Simulation summary

Formula & Space group & Case & Theory & Result \\
\hline
Ti₂CO & P4/mmm & - & LAK & density of electronic states g(E) within roughly 0.4 eV on either side of the Fermi level 0.459 states/eV per atom; ΔH_mix relative to TiC (Fm-3m) and TiO (Fm-3m) -137.4 meV/atom \\
InPd₂Th₂ & P4/mbm & neutral In vacancy defect, 30-atom supercell & r2SCAN & density of electronic states g(E) within roughly 0.4 eV on either side of the Fermi level 0.696 states/eV per atom \\